Simulation summary

non-crystalline Ga-Zn oxide of metal composition Ga:Zn = 2:1, H atom (neighbours Ga at 1.74 Å (which has 4 O), Ga at 1.78 Å (4 O); nearest O at 2.50 and 2.57 Å) at an O vacancy holding two H (charge +2; as one H on metal and a hydroxyl; the missing O was bonded to 3 Ga; nearest metals Ga at 1.6 Å, Ga at 2.0 Å, Ga at 2.7 Å, Ga at 3.4 Å and Ga at 3.4 Å) / HSE06 on r2SCAN geometries (remark: such values missed their lab check, which had only other elements; a learned potential made the glass; includes a lasting rearrangement of the glass) / ²H NMR quadrupolar coupling parameter C_Q: 0.066 MHz / asymmetry parameter η of the electric field gradient tensor: 0.22
I⁻ formation from gas-phase PdI by electron attachment with loss of atomic Pd / ωB97M-V//ωB97X-D3(BJ) (remark: not checked against measurements; includes a large, rough spin-orbit shift) / 0 K thermochemical threshold energy: -1.04 eV
amorphous Si3N4 with 4.3 NH2 and 4.3 NH per nm², reaction RuO4 → RuO4* (in which the surface's Si-N bond parts) at a full inhibitor layer of 2,2,6,6-tetramethyl-3,5-heptanedione (enol) (bound by Hthd + NH2* → C11H19O2* + NH3; 1.7 per nm²), less one molecule per cell,, 1.16 nm² cell, gas at 10 Pa / transition-state theory on r2SCAN+rVV10 (remark: not checked against measurements; from a constrained structure, not a true saddle; its edge-sharing tetrahedra may be unusually reactive; one patch of a glass that a learned potential made; the reference layer relaxed to a lower form; the slab has a lower form; with estimated vibrations) / log10 of the first-order pre-exponential factor for reaction of the adsorbed species in s⁻¹ at 250 °C: 12.3 / log10(k/s⁻¹) from the adsorbed state at 250 °C: -28.7
Al3Sc [Pm-3m], V_Sc–C complex, C with 4 Al and 1 Sc neighbors, including vacancy formation, C and Sc chemical potentials from diamond and pure Sc / RPBE on rescaled r2SCAN geometries (remark: not checked against measurements; a site further from the vacancy may bind it more) / energy of solution ΔE_sol (ZPE not included): 3.30 eV
1T-HfS2 [P-3m1], Si on Hf's site / G0W0@r2SCAN + r2SCAN+rVV10 relaxation energies (remark: a charge may not be stable; not converged with the cell's size; not checked against measurements) / charge-state transition level (0/-) referenced to the VBM: 1.73 eV
arsenic dangling bond (backed by two gallium atoms and one indium atom) with added hydrogen near the interface of In0.5Ga0.5As(110) with Al2O3, 0.6 Å inside In0.5Ga0.5As from interface 1, the top In0.5Ga0.5As (110) surface capped by Al2O3 / DFT-HSE06 (remark: one site in one model; shallow levels aren't counted; a lower structure may be missing) / stable charge state for E_F from E_V to E_C in In0.5Ga0.5As: 0.00 e
low-density amorphous structure of InGaZnO4 at 5.24 grams per cubic centimetre, Zn atom (bonded to 3 O at 1.83 to 1.93 Å), quenched, defect-free, sample ID 6 / HSE06 on r2SCAN geometries (remark: such values missed their lab check; a learned potential made the glass) / ⁶⁷Zn quadrupolar coupling constant C_Q: 53.9 MHz
CF3C(O)2CHC(CF3)O_ads on rhodium (211) / rev-vdW-DF2 / total net Bader charge summed over the adsorbate atoms: -1.56 e / ΔWF on adsorption, 1.78 nm² per adsorbate: 0.36 eV / highest unscaled harmonic adsorbate frequency ω_max: 2919 cm-1
quartz (SiO2) [P3221], osmium substituting for silicon, total magnetic moment 0 μB for q = 0 and 1 μB for q = -1, metastable configuration at q = -1 / DFT-r2SCAN (remark: the spin is unsure; a lower electronic state was found; such values missed their lab check) / emission bandwidth at 0 K for hole capture by a center of charge -1: 0.62 eV
hydrogen-terminated 4H-SiC(000-1) surface, neutral S atom on C's site, A_cell = 0.98 nm² / HSE06-D3(BJ)//r2SCAN+rVV10 (remark: includes a rearrangement of the surface; its k-points omit Γ, so the gap may be too wide) / calculated gap of the thin slab with its surface states (with S in the third atomic layer): 1.34 eV / highest occupied level of the slab (with S in the third atomic layer, relative to vacuum): -1.83 eV / lowest unoccupied level of the slab (with S in the third atomic layer, relative to vacuum): -0.49 eV / calculated gap of the thin slab with its surface states (with S in the fifth atomic layer): 1.01 eV / highest occupied level of the slab (with S in the fifth atomic layer, relative to vacuum): -1.70 eV / lowest unoccupied level of the slab (with S in the fifth atomic layer, relative to vacuum): -0.69 eV
5-layer stack of WSe2 in AbA BaB AcA CaC AcA stacking, stacking order: bottom → top, anions: uppercase / r2SCAN+rVV10 (remark: not checked against measurements) / site-averaged electrostatic potential difference φ_5 − φ_4 (layers indexed bottom to top): -7.2 mV / net electron transfer from layer 4 to the overlying layer 5: 0.10 ×10¹² cm⁻²
reaction of adsorbed Mo(NH)I3 with adsorbed H to produce adsorbed Mo(NH)I2 and HI on the Mo/N-terminated (001) surface of β-Mo2N / rev-vdW-DF2 (remark: this method missed its lab check; the program warned about an electronic state; close to its periodic image, so may depend on the cell's size; only an estimate, as no saddle converged) / ΔE‡ from the separately adsorbed reactants: 2.48 eV
anatase TiO2 with 2 Mg for Ti and 2 O vacancies in 8 formula units, lowest arrangement found, stress-free, space group P21 / r2SCAN+rVV10 (remark: not checked against measurements; the anatase cell is probably only metastable; the anatase cell is partly reconstructed) / shortest cell length: 3.439 Å / intermediate unit-cell dimension: 3.818 Å / largest lattice constant: 10.171 Å / V_f.u.: 33.37 Å³ / largest displacement magnitude u_max from ideal positions: 1.39 Å
monoclinic (P21/c) ZrO2 with Ge on 6.25% of the cation sites, clamped to the polar phase's (111) plane at -2% biaxial strain, in its own lowest orientation, one quasi-random Zr30Ge2O64 cell / r2SCAN+rVV10 (remark: the monoclinic phase is strongly distorted) / average QTAIM atomic charge of Ge: 2.53 e / average QTAIM atomic charge of Zr: 2.69 e / average QTAIM atomic charge of O: -1.34 e
a-In–Ga–Zn–O with cation ratio In:Ga:Zn = 10:1:1, O atom (neighbours Ga at 1.88 Å (which has 4 O), In at 2.19 Å (6 O), In at 2.21 Å (5 O), In at 2.43 Å (5 O); 3.59 Å from the defect) at interstitial H (charge -1; as H on metal; nearest metals In at 1.9 Å, In at 2.2 Å, In at 2.5 Å, In at 3.4 Å and In at 3.6 Å) / LAK ΔSCF on r2SCAN geometries (remark: not checked against measurements; a learned potential made the glass; usually not the lowest form at this charge; includes a lasting rearrangement of the glass; without the cell's charged background, about 0.2 eV higher per unit of positive charge) / O 1s core-level binding energy shift relative to the O average in the defect-free film: -0.01 eV
gas-phase reaction VO(OtBu)3 → VO(OH)(OtBu)2 + Me2C=CH2 / transition-state theory on ωB97M(2)//PBE0-D3(BJ) (remark: not checked against measurements) / log10(k∞/s⁻¹) at 200 °C: -10.6 / log10(k∞/s⁻¹) at 300 °C: -6.2 / log10(k∞/s⁻¹) at 400 °C: -3.2